First-principles data

crystal, symmetry, case, functional, remark, result
beta-Ga2O3, C2/m, "C on O's site next to interstitial Ga, in its lowest form at each charge", DFT-r2SCAN, not checked against measurements, "lowest principal value of the defect elastic dipole, q = +3, Fermi energy at the valence-band maximum (expansion positive) 15.3 eV; intermediate principal value of the elastic dipole tensor (positive = expansive) for charge state +3, Fermi level at the VBM 25.2 eV; elastic dipole tensor, max. principal value (q = +3, E_F at VBM, > 0 for expansion) 28.0 eV"
θ-Al2O3, -, "Sc_Al–V_Al center, in the lowest-lying minimum on its diffusion path", DFT-PBEsol, a rival form or path lies close; not checked against measurements, "lowest principal value of the defect elastic dipole, q = -3, Fermi energy at the valence-band maximum (expansion positive) -9.1 eV; intermediate principal value of the elastic dipole tensor (positive = expansive) for charge state -3, Fermi level at the VBM 9.4 eV; elastic dipole tensor, max. principal value (q = -3, E_F at VBM, > 0 for expansion) 17.4 eV"
4H-SiC, "P6_3mc, no. 186", "P_C–Sc_Si center, lowest-energy configuration for each charge state", DD-r2SCAN, not checked against measurements, "lowest principal value of the defect elastic dipole, q = +1, Fermi energy at the valence-band maximum (expansion positive) 15.7 eV; intermediate principal value of the elastic dipole tensor (positive = expansive) for charge state +1, Fermi level at the VBM 35.2 eV; elastic dipole tensor, max. principal value (q = +1, E_F at VBM, > 0 for expansion) 35.9 eV"
GaN, -, "Ca_Ga–Mn_Ga center, lowest-energy configuration for each charge state", DD-r2SCAN, not checked against measurements, "lowest principal value of the defect elastic dipole, q = -1, Fermi energy at the valence-band maximum (expansion positive) 12.0 eV; intermediate principal value of the elastic dipole tensor (positive = expansive) for charge state -1, Fermi level at the VBM 17.8 eV; elastic dipole tensor, max. principal value (q = -1, E_F at VBM, > 0 for expansion) 18.8 eV"
AlN, -, "Be_Al–Hf_Al center, lowest-energy configuration for each charge state", DFT-r2SCAN, not checked against measurements, "lowest principal value of the defect elastic dipole, q = +1, Fermi energy at the valence-band maximum (expansion positive) 4.9 eV; intermediate principal value of the elastic dipole tensor (positive = expansive) for charge state +1, Fermi level at the VBM 5.4 eV; elastic dipole tensor, max. principal value (q = +1, E_F at VBM, > 0 for expansion) 12.4 eV"
monoclinic HfO2, "P2_1/c, no. 14", "S_O–W_Hf center, lowest-energy configuration for each charge state", DFT-r2SCAN, the supercell may bias an open shell's anisotropy; not checked against measurements, "lowest eigenvalue of the elastic dipole tensor in charge state 0 (positive for lattice expansion) -5.9 eV; P_2 (q = 0), elastic dipole tensor eigenvalue with P_1 ≤ P_2 ≤ P_3 (positive for expansion) 3.7 eV; highest principal component of the elastic dipole tensor, P_max (charge state 0, positive for expansion of the host) 18.1 eV"
AlAs, -, "Te_As–V_Al center, lowest-energy configuration for each charge state", DFT-r2SCAN, not checked against measurements, "lowest principal value of the defect elastic dipole, q = -1, Fermi energy at the valence-band maximum (expansion positive) -3.5 eV; intermediate principal value of the elastic dipole tensor (positive = expansive) for charge state -1, Fermi level at the VBM 0.8 eV; elastic dipole tensor, max. principal value (q = -1, E_F at VBM, > 0 for expansion) 2.3 eV"
GaAs, -, "O_As–Si_Ga center, lowest-energy configuration for each charge state", DFT-r2SCAN, -, "lowest principal value of the defect elastic dipole, q = +2, Fermi energy at the valence-band maximum (expansion positive) -7.4 eV; intermediate principal value of the elastic dipole tensor (positive = expansive) for charge state +2, Fermi level at the VBM 2.2 eV; elastic dipole tensor, max. principal value (q = +2, E_F at VBM, > 0 for expansion) 2.9 eV"
sinoite (Si2N2O), -, "P_Si–P_Si center, lowest-energy configuration for each charge state", DFT-HSE06, not checked against measurements, "lowest eigenvalue of the elastic dipole tensor in charge state 0 (positive for lattice expansion) -11.0 eV; P_2 (q = 0), elastic dipole tensor eigenvalue with P_1 ≤ P_2 ≤ P_3 (positive for expansion) -3.9 eV; highest principal component of the elastic dipole tensor, P_max (charge state 0, positive for expansion of the host) 8.3 eV"
cubic In2O3, -, "Hf_In–Mg_In center, lowest-energy configuration for each charge state", DD-r2SCAN, not checked against measurements, "lowest eigenvalue of the elastic dipole tensor in charge state 0 (positive for lattice expansion) -7.0 eV; P_2 (q = 0), elastic dipole tensor eigenvalue with P_1 ≤ P_2 ≤ P_3 (positive for expansion) -6.4 eV; highest principal component of the elastic dipole tensor, P_max (charge state 0, positive for expansion of the host) -5.8 eV"
ZrHfO4, "Pc, no. 7", "N_O–Ti_Hf center, ordered alloy, lowest-energy configuration for each charge state", DD-r2SCAN, not checked against measurements, "lowest principal value of the defect elastic dipole, q = +1, Fermi energy at the valence-band maximum (expansion positive) -6.2 eV; intermediate principal value of the elastic dipole tensor (positive = expansive) for charge state +1, Fermi level at the VBM -1.3 eV; elastic dipole tensor, max. principal value (q = +1, E_F at VBM, > 0 for expansion) 2.3 eV"
MgO, -, "F_O–Ti_Mg center, lowest-energy configuration for each charge state", DD-r2SCAN, the pair may not be bound; the supercell may bias an open shell's anisotropy; not checked against measurements, "lowest principal value of the defect elastic dipole, q = +2, Fermi energy at the valence-band maximum (expansion positive) 5.5 eV; intermediate principal value of the elastic dipole tensor (positive = expansive) for charge state +2, Fermi level at the VBM 7.0 eV; elastic dipole tensor, max. principal value (q = +2, E_F at VBM, > 0 for expansion) 7.5 eV"
quartz (SiO2), "P3_221, no. 154", "Ge_Si–S_O center, lowest-energy configuration for each charge state", DFT-r2SCAN, the supercell may bias an open shell's anisotropy; not checked against measurements, "lowest principal value of the defect elastic dipole, q = +1, Fermi energy at the valence-band maximum (expansion positive) 0.2 eV; intermediate principal value of the elastic dipole tensor (positive = expansive) for charge state +1, Fermi level at the VBM 2.6 eV; elastic dipole tensor, max. principal value (q = +1, E_F at VBM, > 0 for expansion) 7.6 eV"
monoclinic ZrO2, -, "Cl_O–Sc_Zr center, lowest-energy configuration for each charge state", DFT-r2SCAN, "the supercell may bias an open shell's anisotropy; unreliable, as a carrier is only weakly bound; not checked against measurements", "lowest principal value of the defect elastic dipole, q = -1, Fermi energy at the valence-band maximum (expansion positive) 1.5 eV; intermediate principal value of the elastic dipole tensor (positive = expansive) for charge state -1, Fermi level at the VBM 8.5 eV; elastic dipole tensor, max. principal value (q = -1, E_F at VBM, > 0 for expansion) 18.1 eV"
rutile SnO2, "P4_2/mnm, no. 136", "Cd_Sn defect, lowest-energy configuration for each charge state", DD-r2SCAN, the supercell may bias an open shell's anisotropy; not checked against measurements, "lowest eigenvalue of the elastic dipole tensor in charge state 0 (positive for lattice expansion) 3.9 eV; P_2 (q = 0), elastic dipole tensor eigenvalue with P_1 ≤ P_2 ≤ P_3 (positive for expansion) 5.3 eV; highest principal component of the elastic dipole tensor, P_max (charge state 0, positive for expansion of the host) 7.6 eV"
ZnTe, -, "Al_Zn–H_i center, lowest-energy configuration for each charge state", DD-r2SCAN, the pair may not be bound; not checked against measurements, "lowest principal value of the defect elastic dipole, q = +2, Fermi energy at the valence-band maximum (expansion positive) 8.0 eV; intermediate principal value of the elastic dipole tensor (positive = expansive) for charge state +2, Fermi level at the VBM 8.1 eV; elastic dipole tensor, max. principal value (q = +2, E_F at VBM, > 0 for expansion) 10.0 eV"
hafnon (HfSiO4), -, "B_Si–F_O center, lowest-energy configuration for each charge state", DFT-HSE06, not checked against measurements, "lowest eigenvalue of the elastic dipole tensor in charge state 0 (positive for lattice expansion) -11.0 eV; P_2 (q = 0), elastic dipole tensor eigenvalue with P_1 ≤ P_2 ≤ P_3 (positive for expansion) -8.0 eV; highest principal component of the elastic dipole tensor, P_max (charge state 0, positive for expansion of the host) 0.7 eV"
Si, -, "Pt_Si–Na_i center, lowest-energy configuration for each charge state", DFT-r2SCAN, the spin is unsure, "lowest principal value of the defect elastic dipole, q = -1, Fermi energy at the valence-band maximum (expansion positive) -1.5 eV; intermediate principal value of the elastic dipole tensor (positive = expansive) for charge state -1, Fermi level at the VBM 11.6 eV; elastic dipole tensor, max. principal value (q = -1, E_F at VBM, > 0 for expansion) 12.6 eV"
cubic BAs, "F-43m, no. 216", "Si_B–Si_B center, lowest-energy configuration for each charge state", DD-r2SCAN, the pair may not be bound; not checked against measurements, "lowest principal value of the defect elastic dipole, q = +2, Fermi energy at the valence-band maximum (expansion positive) 24.6 eV; intermediate principal value of the elastic dipole tensor (positive = expansive) for charge state +2, Fermi level at the VBM 26.2 eV; elastic dipole tensor, max. principal value (q = +2, E_F at VBM, > 0 for expansion) 26.2 eV"
bixbyite Y2O3, -, "Ca_Y–Si_Y center, lowest-energy configuration for each charge state", DD-r2SCAN, the pair may not be bound; not checked against measurements, "lowest principal value of the defect elastic dipole, q = -2, Fermi energy at the valence-band maximum (expansion positive) -3.6 eV; intermediate principal value of the elastic dipole tensor (positive = expansive) for charge state -2, Fermi level at the VBM -1.4 eV; elastic dipole tensor, max. principal value (q = -2, E_F at VBM, > 0 for expansion) 14.9 eV"
BN, "F-43m, no. 216", "C_N–Si_B center, lowest-energy configuration for each charge state", DD-r2SCAN, not checked against measurements, "lowest eigenvalue of the elastic dipole tensor in charge state 0 (positive for lattice expansion) 21.4 eV; P_2 (q = 0), elastic dipole tensor eigenvalue with P_1 ≤ P_2 ≤ P_3 (positive for expansion) 21.4 eV; highest principal component of the elastic dipole tensor, P_max (charge state 0, positive for expansion of the host) 22.0 eV"
zinc-blende ZnS, F-43m, "Co on Zn's site, in its lowest form at each charge", DFT-HSE06, not checked against measurements, "lowest principal value of the defect elastic dipole, q = -1, Fermi energy at the valence-band maximum (expansion positive) -2.1 eV; intermediate principal value of the elastic dipole tensor (positive = expansive) for charge state -1, Fermi level at the VBM -2.1 eV; elastic dipole tensor, max. principal value (q = -1, E_F at VBM, > 0 for expansion) -0.6 eV"
rhombohedral AlLaO3, -, "Sc_Al defect, lowest-energy configuration for each charge state", DFT-HSE06, "rough, as the host's stress is far from linear; the supercell may bias an open shell's anisotropy; not checked against measurements", "lowest principal value of the defect elastic dipole, q = +1, Fermi energy at the valence-band maximum (expansion positive) 10.0 eV; intermediate principal value of the elastic dipole tensor (positive = expansive) for charge state +1, Fermi level at the VBM 19.6 eV; elastic dipole tensor, max. principal value (q = +1, E_F at VBM, > 0 for expansion) 20.2 eV"
θ-TaN, P-6m2, "interstitial He, in the lowest form on its migration path", RPBE, not checked against measurements, "algebraically smallest eigenvalue of P_ij, the elastic dipole tensor (positive if the crystal expands) 6.0 eV; median of the three elastic dipole tensor eigenvalues (positive when the crystal tends to expand) 11.6 eV; highest principal component of the elastic dipole tensor, P_max (positive for expansion of the host) 11.6 eV"